| formula | system | theory | remark | result |
|---|---|---|---|---|
| In-Zn-O in the amorphous phase (In:Zn at. ratio 5:1) | In atom (with a share of the trapped electrons; neighbours O at 2.10, 2.13, 2.17 and 2.22 Å; nearest metal Zn at 2.98 Å; 1.97 Å from the defect) at an O vacancy (charge 0; the missing O was bonded to 3 In and 1 Zn; nearest metals In at 2.0 Å, In at 2.2 Å, In at 2.5 Å, Zn at 3.3 Å and In at 3.5 Å) | HSE06 on r²SCAN geometries | such values missed their lab check, which had only other elements; a learned potential made the glass; it may ionize in a larger cell | ¹¹⁵In quadrupolar coupling constant C_Q 198 MHz; quadrupolar asymmetry 0.13 |
| In-Ga-O in the amorphous phase (In:Ga at. ratio 3:1) | In atom (bonded to 6 O; 3.06 Å from the defect) at interstitial H (charge +1; as a hydroxyl; nearest metals Ga at 2.5 Å, In at 2.6 Å, In at 2.9 Å, In at 3.0 Å and In at 3.1 Å) | DFT-r2SCAN | such values missed their lab check, which had only other elements; a learned potential made the glass | ¹¹⁵In quadrupolar coupling constant C_Q 108 MHz; quadrupolar asymmetry 0.43 |
| In-Zn-O in the amorphous phase (In:Zn at. ratio 1:1) | In atom (bonded to 5 O; 3.03 Å from the defect) at an O vacancy holding two H (charge +2; as one H on metal and a hydroxyl; the missing O was bonded to 3 In; nearest metals In at 1.9 Å, In at 2.3 Å, In at 2.7 Å, Zn at 3.3 Å and Zn at 3.4 Å) | LAK on r²SCAN geometries | such values missed their lab check, which had only other elements; a learned potential made the glass; includes a lasting rearrangement of the glass | ¹¹⁵In quadrupolar coupling constant C_Q -347 MHz |
| In-Ga-O in the amorphous phase (In:Ga at. ratio 2:1) | In atom (bonded to 6 O; 3.87 Å from the defect) at an O vacancy holding one H (charge +1; as H on metal; the missing O was bonded to 1 In and 2 Ga; nearest metals In at 1.6 Å, Ga at 1.9 Å, Ga at 3.2 Å, In at 3.2 Å and Ga at 3.3 Å) | HSE06 on r²SCAN geometries | such values missed their lab check, which had only other elements; a learned potential made the glass; includes a lasting rearrangement of the glass | ¹¹⁵In quadrupolar coupling constant C_Q 375 MHz |
| amorphous multicomponent oxide with In, Ga and Zn cations in a mole ratio of 3:2:1 | In atom (bonded to 6 O; to 5 O without the defect; 3.84 Å from the defect) at an O vacancy holding one H (charge +1; as H on metal; the missing O was bonded to 1 In and 2 Ga; nearest metals Ga at 1.7 Å, Ga at 2.1 Å, In at 2.5 Å, Ga at 3.0 Å and Zn at 3.6 Å) | HSE06 on r²SCAN geometries | such values missed their lab check, which had only other elements; a learned potential made the glass | ¹¹⁵In quadrupolar coupling constant C_Q -139 MHz |
| amorphous In-Ga-Zn oxide (In:Ga:Zn = 10:1:1) | In atom (bonded to 6 O; to 5 O without the defect; 3.32 Å from the defect) at an O vacancy holding one H (charge -1; as H on metal; the missing O was bonded to 2 In and 1 Ga; nearest metals In at 1.6 Å, In at 2.1 Å, Ga at 2.4 Å, Zn at 3.6 Å and In at 3.9 Å) | HSE06 on r²SCAN geometries | such values missed their lab check, which had only other elements; a learned potential made the glass; it may ionize in a larger cell; metals trap two of the electrons, and in HSE06 such forms are almost never as stable as charge +1 | ¹¹⁵In quadrupolar coupling constant C_Q -150 MHz |
| In-Zn-O in the amorphous phase (In:Zn at. ratio 2:1) | In atom (bonded to 5 O; 3.77 Å from the defect) at an O vacancy holding two H (charge 0; as two H on metals; the missing O was bonded to 2 In and 2 Zn; nearest metals Zn at 2.1 Å, In at 2.3 Å, In at 2.5 Å, In at 3.0 Å and Zn at 3.3 Å) | LAK on r²SCAN geometries | such values missed their lab check, which had only other elements; a learned potential made the glass; includes a lasting rearrangement of the glass | ¹¹⁵In quadrupolar coupling constant C_Q -289 MHz |
| amorphous In-Ga oxide (In:Ga = 1:1) | In atom (bonded to 6 O at 2.10 to 2.40 Å), defect-free, quenched sample 7 | HSE06 on r²SCAN geometries | such values missed their lab check, which had only other elements; a learned potential made the glass | ¹¹⁵In quadrupolar coupling constant C_Q -151 MHz |
| amorphous In-Ga-Zn oxide (In:Ga:Zn = 5:1:6) | In atom (bonded to 5 O; 3.94 Å from the defect) at an O vacancy holding two H (charge +2; as one H on metal and a hydroxyl; the missing O was bonded to 4 Zn; nearest metals Zn at 1.9 Å, Zn at 1.9 Å, Zn at 2.0 Å, Zn at 2.0 Å and Ga at 3.6 Å) | HSE06 on r²SCAN geometries | such values missed their lab check, which had only other elements; a learned potential made the glass | ¹¹⁵In quadrupolar coupling constant C_Q -222 MHz |
| amorphous In-Ga-Zn oxide (In:Ga:Zn = 2:1:1) | In atom (bonded to 4 O and 1 H; to 5 O without the defect; 1.86 Å from the defect) at an O vacancy holding two H (charge 0; as two H on metals; the missing O was bonded to 1 In, 2 Ga and 1 Zn; nearest metals Ga at 1.7 Å, Zn at 1.8 Å, In at 2.2 Å, Ga at 3.1 Å and In at 3.7 Å) | LAK on r²SCAN geometries | such values missed their lab check, which had only other elements; a learned potential made the glass | ¹¹⁵In quadrupolar coupling constant C_Q 217 MHz |
| amorphous In2O3 | In atom (neighbours O at 2.13, 2.18, 2.20, 2.25 and 2.29 Å; H at 1.89 Å; nearest metal In at 3.21 Å; 1.89 Å from the defect) at an O vacancy holding one H (charge +1; as H on metal; the missing O was bonded to 4 In; nearest metals In at 2.3 Å, In at 2.4 Å, In at 2.5 Å, In at 2.6 Å and In at 3.5 Å) | HSE06 on r²SCAN geometries | such values missed their lab check, which had only other elements; a learned potential made the glass | ¹¹⁵In quadrupolar coupling constant C_Q 172 MHz; quadrupolar asymmetry 0.13 |
| amorphous In-Ga-Zn oxide (In:Ga:Zn = 3:1:1) | In atom (bonded to 6 O; 3.59 Å from the defect) at an O vacancy holding one H (charge +1; as H on metal; the missing O was bonded to 2 In and 1 Ga; nearest metals Ga at 1.8 Å, In at 2.1 Å, In at 2.6 Å, In at 3.2 Å and In at 3.7 Å) | HSE06 on r²SCAN geometries | such values missed their lab check, which had only other elements; a learned potential made the glass | ¹¹⁵In quadrupolar coupling constant C_Q -81 MHz |